* 1T-niobium disulphide, point defect Ta_Nb, 1 in 9: PET-OMat-S (machine-learned potential) (remark: doubtful: it includes the strain energy of another functional's geometry) substitution energy -0.24 eV